DFT results

- monoclinic Ga2S3 (Cc): r2SCAN ρ 3.56 g/cm3, decomposition energy ΔE_d (compound minus competing phases) -32 meV/atom, cohesive energy per atom 3.70 eV per atom; vs lab value: density = 3.7 g/cm³ (monoclinic, 298 K), cohesive energy = 3.92 eV per atom (heats of formation)
- Zn9S8 (Imm2): r2SCAN magnetic moment 0.00 Bohr magnetons per atom
- Zr4NbHgCdTlB8 (P31m): r2SCAN ρ 8.33 g/cm3, decomposition energy ΔE_d (compound minus competing phases) 70 meV/atom, cohesive energy per atom 5.90 eV per atom, DOS(E_F) 0.21 per eV per atom
- Os2TiGe (Fm-3m): HSE06 calculated minimum vertical gap between the valence and conduction bands 0.68 eV, calculated electronic band gap E_g with SOC included 0.55 eV
- (0001) La7AcZr6N14 surface (R-3): r2SCAN surface energy γ 1.14 J/m²
- Nb2N3 (Ia-3): r2SCAN (remark: the magnetic order is undecided) magnetic moment 0.07 Bohr magnetons per atom
- Ca4Ga2PaTaO12 (P-1): r2SCAN bulk modulus K 164 GPa
- AlReO4 (C2/m): r²SCANh calculated E_g 0.60 eV
- (10-1) PtIn surface (C2/m): r2SCAN electron work function 4.56 eV
- α-LiFe5O8: r²SCAN+U, with faces that a learned potential relaxed and DFT didn't formation energy of a 5 nm nanoparticle from MLIP-relaxed slabs (no DFT relaxation) -1.663 eV per atom
- Ba10La2Cu3O6N6 (C2/m): r2SCAN surface energy for the energetically favored orientation and termination 0.30 J/m²
- Li2AgSb (Cmcm), V_Ag⁰ center: r²SCAN+rVV10 change in net magnetic moment per vacancy 0.00 μ_B
- CuP15 (P-1), no spin: r2SCAN ρ 2.49 g/cm3, cohesive energy per atom 3.47 eV per atom
- Hf2ReIr (P4/mmm): r2SCAN formation energy per atom -0.79 eV per atom
- Pb2SF2 (I4/mmm): HSE06 calculated E_g 1.66 eV
- Sr3Ca3RhPd2 (P-6), interstitial H: r2SCAN H binding energy (one added atom) 0.61 eV, V(host + one H atom) − V(host) 4.2 Å³, net cell magnetic moment change ΔM for one added H atom 0.00 μ_B